- sapphire (Al2O3), (Ga(Al) + v(O)) complex, charge -1, spin 1/2, about C1 symmetry, nucleus: Al with 5 O at 1.87 to 2.02 Å, 2.59 Å from the atom with the most spin: HSE06 (remark: the isotropic part lacks core polarization) ²⁷Al isotropic hyperfine coupling constant 610 MHz, ²⁷Al anisotropic hyperfine constant b (A∥ = a + 2b) 23.5 MHz
- 2H-AlN, (Ga(Al) + Zn(Al)) complex, charge +1, spin 1, about Cs symmetry, nucleus: Al with 4 N at 1.87 to 1.91 Å, 1.91 Å from the atom with the most spin: HSE06 (remark: the isotropic part lacks core polarization) ²⁷Al isotropic hyperfine coupling constant -11.4 MHz, ²⁷Al anisotropic hyperfine constant b (A∥ = a + 2b) 0.61 MHz